Simulation summary

compound & system & theory & remark & C_Q(⁷¹Ga) [MHz] & EFG asymmetry parameter η \\
\hline
low-density a-InGaZnO$_4$ model with ρ = 5.24 g·cm⁻³ & Ga atom (neighbours O at 1.83, 1.86, 1.87 and 1.93 Å; nearest metal Zn at 2.96 Å; 3.72 Å from the defect) at an O vacancy (charge +2; the missing O was bonded to 1 In and 2 Ga; nearest metals Ga at 1.9 Å, Ga at 2.0 Å, In at 2.6 Å, In at 3.0 Å and Zn at 3.5 Å) & HSE06 on r²SCAN geometries & such values missed their lab check; a learned potential made the glass & 19.8 & 0.84 \\